wurtzite-structure GaN with 25% of its cation sites occupied by La, no applied stress, one SQS realization with cell contents Ga36La12N48 | LDA (remark: the same calculation in r2SCAN+rVV10 missed its lab check) | optical permittivity perpendicular to c: 7.10 | optical permittivity along c: 7.14
the reaction Ti(CH3NCH2)(N(CH3)2)2(Cp)* → Ti(N(CH3)2)2(Cp)* + CH3NCH2* on Si-terminated C49-TiSi2(021) (axes a < c < b) | RPBE//rev-vdW-DF2 | activation barrier from the adsorbed reactant: 1.25 eV
PSG with a 1:8 P:Si atomic ratio (modeled as Si32P4O74), reaction P-O + HF → P-F + H-O of one molecule with one P-O bond, one typical scissile bond of 1.57 Å, first coordination shell of the attacked P: 4 O, of the leaving O: 1 P and 1 Si subtending 132° | transition-state theory on r²SCAN+rVV10 (remark: not checked against measurements; the glass is a bond-switching model; other bonds change too; the highest of 2 saddles; the H passes by way of another atom; a higher saddle may lie on the way; no tunnelling or back reaction) | log10 of the prefactor in s⁻¹ (including the zero-point term, 900 °C): 12.9
substitutional C atom in the top layer of Ir(100), C shifts off the site during geometry optimization | rev-vdW-DF2 (remark: this method missed its lab check on pure metals; the real surface reconstructs, unlike this one) | substitution energy (C taken from gaseous CH4 minus 2 H2, Ir returned to solid Ir): 1.74 eV | segregation energy (from the like site 3.8 Å deep, negative if this site is favored): -2.68 eV
Σ11 (441)/(-2-25)[1-10] asymmetric tilt grain boundary in CsCl-type RhAl | GGA-PBEsol (remark: not checked against measurements) | grain boundary energy: 1.564 J/m²
decomposition of surface-bound CH2CNCH2 to surface-bound CH2NC and CH2 on silicon-terminated CoSi2(111) | harmonic transition-state theory on optB88-vdW//rev-vdW-DF2 (remark: the same calculation in rev-vdW-DF2 missed its lab check on barriers) | log10 of the forward rate constant in s⁻¹ (200 °C): 6.9 | log10 of the forward rate constant in s⁻¹ (300 °C): 8.0 | log10 of the forward rate constant in s⁻¹ (400 °C): 8.8 | log10 of the backward rate constant in s⁻¹ (300 °C, per site at unit coverages): 7.7
monoclinic HfO2 [P21/c], Si on Hf's site, neutral, Si relaxed off the site, 1e20 defects/cm³, averaged over directions | HSE06 (partly with r²SCAN force constants) + T-matrix and Boltzmann transport (remark: the same calculation in r2SCAN missed its lab check; the host's anharmonic force constants fit less well than usual) | lattice thermal conductivity at 200 K: 13.5 W/(m K) | lattice thermal conductivity at 400 K: 7.61 W/(m K) | lattice thermal conductivity at 600 K: 5.50 W/(m K)
gaseous Fe(CO)4(NCMe), name: (acetonitrile)tetracarbonyliron | B2GP-PLYP-D3(BJ)//ωB97X-D3(BJ) (remark: not checked against measurements; the double hybrid and the other functionals disagree; spin-contaminated) | adiabatic electron affinity (the anion is in loosely held pieces): 0.06 eV
gas-phase reaction La(NEtMe)3 + NH3 → La(NH2)(NEtMe)2 + HNEtMe | ωB97M-V//PBE0-D3(BJ) (remark: not checked against measurements) | reaction enthalpy at 298 K: -1.2 kJ/mol | Gibbs energy of reaction at 298 K and 1 bar: -11 kJ/mol | Gibbs energy of reaction at 500 K and 1 bar: -19 kJ/mol | Gibbs energy of reaction at 700 K and 1 bar: -28 kJ/mol
cubic diamond (carbon), substitutional Ni dopant (NiC), net magnetization 0 μB (q = +2), 1 μB (q = +1) | DD-r²SCAN | mass-weighted displacement ΔQ between the charge states (+2/+1): 1.02 amu^½ Å | largest displacement of an atom between the charge states (+2/+1): 0.11 Å
O-site N dopant in amorphous InGaZnO (In/Ga/Zn = 2/1/1), O site with Zn–O = 1.97 Å and In–O = 2.16, 2.18, 2.26 Å before defect formation | HSE06 (relaxed in HSE06) (remark: a learned potential made the glass; not checked against measurements, and a related check on crystals missed; one site in one model) | transition level below conduction band (+1/0): 1.03 eV | transition level below conduction band (0/-1): 0.99 eV | transition level above valence band (+1/-1): 1.45 eV | transition level above valence band (+1/0): 1.43 eV | transition level above valence band (0/-1): 1.47 eV
ruthenium silicide Ru2Si [Pnma], Cl interstitial (Cl(i)) | PBEsol + defect scattering theory (remark: not checked against measurements; a host atom left its site as it relaxed) | residual resistivity in the dilute limit (averaged over directions): 51.9 μΩ cm per at.%
BN [F-43m], Zn on B's site, in its lowest form at each charge | HSE06 (remark: not checked against measurements) | lowest principal value of the elastic dipole (positive if it expands the crystal) (charge +1, Fermi level at the valence band top): 21.2 eV | middle principal value of the elastic dipole (positive if it expands the crystal) (charge +1, Fermi level at the valence band top): 21.2 eV | highest principal value of the elastic dipole (positive if it expands the crystal) (charge +1, Fermi level at the valence band top): 29.6 eV
β-Si3N4 [P63/m], Fe on Si's site, charge 0, spin 2, about Cs symmetry, nucleus: Si with 4 N at 1.73 Å, 3.05 Å from the atom with the most spin | HSE06 (remark: the ground state is unsure) | net spin on the atom (in its Voronoi cell): 0.012 electrons | net s spin on the atom (in its PAW sphere): 0.002 electrons | net p spin on the atom (in its PAW sphere): 0.004 electrons | net d spin on the atom (in its PAW sphere): 0.003 electrons
hydrogen interstitial (H_i) in a-In-Ga-Zn-O with In:Ga:Zn = 3:2:1, site mean | HSE06 (relaxed in HSE06) (remark: a learned potential made the glass; not checked against measurements; the RPA puts such levels lower in energy) | transition level below conduction band (+1/-1, counting only the hydride at -1): -0.98 eV
the aqueous cleavage of the Si-Si bond of SiH2-Si on an edge of a ten-atom cage cut from silicon and capped with H, as on a (100) face (a cluster model of silicon) by F⁻, 3 further explicit waters, etchant at 1 mol/L, direct path with no adduct | r²SCAN-D4/SMD//B3LYP-D4 (remark: this method missed its lab check) | Gibbs energy of the reactant complex relative to the separated reactants (25 °C): 32.0 kJ/mol | Gibbs energy of the first transition state relative to the separated reactants (Si-F forms and Si-Si breaks, 25 °C): 92.4 kJ/mol | Gibbs energy of the intermediate relative to the separated reactants (with the bond broken and a new group on the center, 25 °C): 77.2 kJ/mol | Gibbs energy of the second transition state relative to the separated reactants (Si-O forms and H transfer, 25 °C): 88.5 kJ/mol | Gibbs energy of the product complex relative to the separated reactants (25 °C): -8.6 kJ/mol
Si(100)-(2×1), with one H on each dimer atom, etch step H2O2(g) → H2O (near the surface, with no covalent bond to it) + O (on the site's own Si and its neighbour Si), with the surface's Si-Si (the named bond) parted (the first reaction of H2O2 near the Si-Si dimer bond of (*O)(*Si)(*SiH)SiH; O inserted in one of its back bonds), 1.18 nm² cell | HSE06-D3(BJ)//r²SCAN+rVV10 (remark: not checked against measurements) | adsorption energy before reaction (negative if bound): -0.30 eV | reaction energy (from the separated reactants to the product): -5.65 eV
2H-WS2 (P63/mmc) with Nb on 4.17% of the W sites (7.7×10²⁰ cm⁻³), bulk layered crystal, periodic array of neutral dopants, at the undoped r2SCAN+rVV10 lattice, no spin-orbit coupling | TASK on r²SCAN+rVV10 geometries (remark: the same calculation in HSE06 missed its lab check) | optical effective mass of the holes: 0.772 m_e | unscreened plasma energy: 1.17 eV
O-adsorbed Rh(100) (θ = 20.9 O/nm², initially adsorbate-free surface), A = 1.15 nm² per surface cell | r²SCAN+rVV10 (remark: a rebuilt layer, which a real surface needn't reach; from a provisional projection; its electronic state is in doubt; r2SCAN+rVV10's magnetism here may be an artefact; this coverage is unstable against its neighbours, or a lower structure was missed) | mean O-Rh ICOHP (added O bonded to 3 Rh): -3.67 eV | mean O-Rh bond order ICOBI (added O bonded to 3 Rh): 0.53
CH adsorbed on the Si/Ti termination of Ti5Si3(0001) | r²SCAN+rVV10//rev-vdW-DF2 (remark: the same calculation in rev-vdW-DF2 missed its lab check; run without spin, with rev-vdW-DF2's change with spin added; the program warned about an electronic state) | formation energy (against CH4(g) and H2(g)): 0.34 eV
the gas-phase reaction SeH(SH) → SeH + SH | ωB97M(2)//PBE0-D3(BJ) (remark: not checked against measurements) | bond dissociation enthalpy at 298 K: 235.9 kJ/mol
gas-phase dissociation Zr(tBu)Cl3 → Zr(tBu)Cl2 + Cl | ωB97M-V//ωB97X-D3(BJ) (remark: not checked against measurements) | bond dissociation energy at 0 K: 5.05 eV
amorphous In-Ga-Zn oxide (In:Ga:Zn = 1:2:1), In atom (bonded to 5 O and 1 H; to 5 O without the defect; 1.98 Å from the defect) at interstitial H (charge -1; as H on metal; nearest metals Zn at 1.7 Å, In at 2.0 Å, In at 2.6 Å, Zn at 3.0 Å and Ga at 3.1 Å) | r²SCAN (remark: such values missed their lab check, which had only other elements; a learned potential made the glass; usually not the lowest form at this charge; the sign means little, as η is near 1) | quadrupole coupling C_Q of ¹¹⁵In: -143 MHz | field-gradient asymmetry η: 0.98
gas-phase dissociative electron attachment e⁻ + ZnHEt → ZnH + C2H5⁻ | PBE0-D3(BJ)//ωB97X-D3(BJ) (remark: not checked against measurements) | thermochemical threshold energy at 0 K: 3.10 eV
[MoO3(C3H2O4)(H2O)]2- in aqueous media, distorted octahedral, singlet, ligand bound by 2 carboxyl O; ligand, in any protonation state: malonate | ωB97M-V/SMD//B3LYP-D4 with no outer waters | HOMO energy: -9.710 eV | LUMO energy (may be a diffuse state): 0.841 eV | continuum solvation energy: -822.9 kJ/mol | dipole moment (about the center of mass): 3.57 D
interstitial O in amorphous Ga-Zn oxide (Ga:Zn = 2:1), at a site where it rests at charge 0 as a peroxide ion, with O bonded to Ga at 1.94 Å, Ga at 1.96 Å, and O bonded to Ga at 1.89 Å, Zn at 2.33 Å, Fermi level at the conduction band minimum, against ½O2 | r²SCAN (remark: a learned potential made the glass; not checked against measurements, and a related check on crystals missed; one site in one model; the holes would rather be in the valence band) | formation energy (charge 0): 0.86 eV
gas-phase dissociative ionization e⁻ + PhCN → C7H4N (SMILES N#Cc1[c]cccc1) + H⁺ + 2 e⁻, parent molecule: benzonitrile | B2GP-PLYP-D3(BJ)//ωB97X-D3(BJ) (remark: this method's mean absolute error is over its lab check's limit) | thermochemical threshold energy at 0 K: 18.42 eV
reaction Co(cyclo[CCHCHCHCH])* → Co* + cyclo[CCHCHCHCH]* on Co/Si-terminated CoSi(100) precovered with 15.4 Si per nm², lateral cell area: 1.17 nm² | optB88-vdW//rev-vdW-DF2 (remark: the same calculation in rev-vdW-DF2 missed its lab check on clean surfaces' barriers; the surface itself rearranges; the layer rearranges into a higher form than its reference, and a lower one may exist; the barrier may be too high, as the path starts above the reactants' lowest state; the saddle has no imaginary mode on a rigid slab) | reverse activation barrier from the separately adsorbed products: 2.38 eV
atomic H adsorbed on Si-terminated tetragonal WSi2(112) | r²SCAN+rVV10//rev-vdW-DF2 (remark: the same calculation in rev-vdW-DF2 missed its lab check) | formation energy (against H2(g)): -0.68 eV
bare Mo(110), reaction [C4H9S]* + Hf(NMe2)4 → NMe2* + [C4H9S]Hf(NMe2)3 (Hf(NMe2)4 = tetrakis(dimethylamido)hafnium) at a full inhibitor layer of butanethiol (bound by BuSH → C4H9S* + ½ H2; 5.9 per nm²), 1.54 nm² cell, gas at 10 Pa | transition-state theory on optB88-vdW//r²SCAN+rVV10 (remark: not checked against measurements; an inhibitor lifts off the surface, over an unknown barrier; from a constrained structure, not a true saddle; the final products' energy is unknown; with estimated vibrations) | log10 of the net rate per site in s⁻¹, ignoring competing reactions (150 °C): -75.5 | log10 of the net rate per site in s⁻¹, ignoring competing reactions (250 °C): -62.3 | log10 of the net rate per site in s⁻¹, ignoring competing reactions (350 °C): -53.2
Ru (ruthenium metal) [Fm-3m], Mg substituting for Ru at the (111) coherent twin boundary | PBEsol on r²SCAN geometries (remark: not checked against measurements; the reference site may not be converged) | segregation energy (on the site nearest the fault plane, negative if bound): 0.164 eV | segregation energy (on the lowest site near the fault, negative if bound): -0.117 eV
one rhodium atom on an unsupported 1H-MoSe2 monolayer with two neighbouring columns of selenium removed | r²SCAN+rVV10 (remark: this method missed its lab check) | binding energy (at its deepest site, against the free atom, positive if bound): 5.42 eV | energy relative to the free atom (at the transition state for passing through): -5.05 eV | energy relative to bulk Rh (at its deepest site): 0.37 eV | energy relative to bulk Rh (at the transition state for passing through): 0.74 eV | energy relative to an adatom on the pristine sheet (at its deepest site): -2.72 eV | energy relative to an adatom on the pristine sheet (at the transition state for passing through): -2.36 eV